Computed values

Ce2TeSeCl2 [P4mm]; SevenNet-l3i5 (machine-learned potential); excess enthalpy over a mechanical mixture of P4/nmm CeTeCl and P4/nmm CeSeCl 21.46 meV/atom